Calculated properties

Calculations on a Hf atom (bonded to 4 N, and to F of the surface) of intact adsorbed Hf(NMe2)4 on HfO₂ (amorphous, 6.7 surface F per nm²) (adsorbed at a surface density of 0.84 × 10¹⁴ per cm²) with PBEsol ΔSCF on r2SCAN+rVV10 geometries (remark: not checked against measurements; one small patch, and a learned potential made the glass; the surface is metastable, as it has a lower form; less sure for a transition metal in a compound) yield a Hf 4f7/2 BE shift vs. Hf coordinated by 4 N in a free TDMAH molecule of 1.39 eV.
Calculations on gaseous ZnHMe (name: hydrido(methyl)zinc) with binary-encounter-Bethe (BEB) theory on G0W0 levels//ωB97X-D3(BJ) (remark: not checked against measurements) yield a k_ion (Maxwellian electrons, k_BT = 2 eV) of 1.7e-16 m³/s, a k_ion (Maxwellian electrons, k_BT = 3 eV) of 1.4e-15 m³/s, a k_ion (Maxwellian electrons, k_BT = 5 eV) of 9.2e-15 m³/s and a k_ion (Maxwellian electrons, k_BT = 10 eV) of 4.7e-14 m³/s.
Calculations on Si diffusion along the Σ13 (510)[001] symmetric tilt grain boundary in bcc W with DFT (PBEsol) (remark: the same calculation in r2SCAN missed its lab check) yield a segregation energy relative to the most stable site in bulk W (negative = favourable) of -1.79 eV.
Calculations on Hf₀.₅Zr₀.₅O₂:Ga (Pca2₁, 12.5% cation-site substitution, 3.12% of O sites vacant for charge balance) ((001) film, equibiaxial strain +2%, one SQS realization (Hf₁₄Zr₁₄Ga₄O₆₂), lowest unconstrained path found for polarization switching in 32 f.u.) with r2SCAN+rVV10 (remark: the polar phase is strongly distorted) yield a V_TS per cation of 34.55 Å³ and a calculated band-gap energy (at the transition state) of 4.31 eV.
Calculations on a Mg_Si-Fᵢ pair in 4H-carborundum (k configuration on the Si sublattice, M(q = +1) = 2 μ_B, M(q = 0) = 1 μ_B) with r2SCAN meta-GGA (remark: the spin is unsure; this method missed its lab check) yield a (+1/0) donor level above the valence band of 0.24 eV and a (+1/0) donor level below the conduction band of 2.37 eV.
Calculations on an O atom (bonded to 3 Ga; 3.08 Å from the defect) at an O vacancy with two H 4.2 and 7.2 Å away (charge +2; as one H on metal and a hydroxyl; the missing O was bonded to 3 Ga; the metals nearest to the vacant site are Ga at 1.9 Å, Ga at 2.2 Å, Ga at 2.3 Å, Ga at 3.0 Å and Ga at 3.0 Å) in amorphous In-Ga mixed oxide with a molar In-to-Ga ratio of 1:5 with r2SCAN meta-GGA (remark: not checked against measurements; a learned potential made the glass; without the cell's charged background, about 0.2 eV higher per unit of positive charge; with the core hole its sign may differ) yield an initial-state O 1s binding energy relative to the average for oxygen in the defect-free film of 0.81 eV and an initial-state oxygen 1s core-electron binding energy minus that of the same atom without the defect of 0.34 eV.
Calculations on the band of the skeletal bend at N bonded to two C and two Mo (mixed with the symmetric Mo-N stretch of N bonded to two C and two Mo; rock of CH3 bonded to N; the higher in wavenumber of 2 such; one mode per cell) at the reacting site after the step SiMe3(NMe2) → SiMe3* + NMe2* on Mo(110) with 0.5 ML O in threefold hollows, (2×1) (supercell cross-section 1.1 nm²) with DFT (PBEsol) (remark: such values missed their lab check in r2SCAN+rVV10; the product may have lower forms) yield an ω_harm of 523 cm⁻¹.
With r2SCAN meta-GGA, we obtain for F-43m BAs containing 5.7×10²⁰ cm⁻³ of Se_As defects (1.56% of As sites) (periodically doped with neutral impurities, r2SCAN cell parameters from before doping, excluding SOC) (remark: the same calculation in HSE06 missed its lab check) a calculated host band gap change from the same number of free electrons alone (jellium countercharge, no dopant atoms) of -0.005 eV, a Drude effective mass of the pure host with as many conduction electrons on a homogeneous positive background of 0.330 m0 and an unscreened free-carrier plasma energy of the undoped crystal with as many electrons and a uniform neutralising background of 1.54 eV.